Computed values

CsCl-type AuZn by r²SCAN => energy of formation -0.22 eV per atom [measured: formation enthalpy = -46.1 kJ/mol (298 K)]
Pt4PbP6 (space group C2/c) by r²SCAN => energy of formation -0.70 eV per atom
MgV2Rh2 (space group I4/mmm) by PBEsol => volume 13.8 Å³ per atom
PbMoO4 (space group P2_13) by r²SCAN => hole self-trapping energy 0.63 eV, depth of the self-trapped hole's level 1.94 eV
Sr2WO5 (space group Pnma) by r²SCAN => energy of formation -2.96 eV per atom
Zr3Tc2Ga3B (space group P63/mcm) by r²SCAN => volume 15.8 Å³ per atom
Al2V2Re2O15 (space group R-3) by r²SCAN => energy of formation -2.36 eV per atom
(001)-oriented NaHf3Pd4Pt surface (space group P4/nmm) by r²SCAN+rVV10 => surface energy 0.23 J/m²
linzhiite (FeSi2), (001) surface plane by learned potential, on a structure that it relaxed and DFT didn't => adsorption energy of H by a learned potential, on a structure that it relaxed and DFT didn't -0.76 eV, adsorption energy of CH3 by a learned potential, on a structure that it relaxed and DFT didn't -0.50 eV, adsorption energy of H less that of CH3 by a learned potential, on a structure that it relaxed and DFT didn't -0.26 eV
SrAl4 (space group I4/mmm) by r²SCAN+rVV10 => energy of formation -0.26 eV per atom
Zn2Ga2S5 (space group P-4) by r²SCAN+rVV10 => density 3.88 g/cm³, energy above competing phases 35 meV/atom, cohesive energy 3.63 eV/atom
NaVO2(OH)2 (space group Fdd2), compare: mixture by PBEsol => volume in PBEsol 11.02 Å³ per atom, formation energy in PBEsol -1.840 eV per atom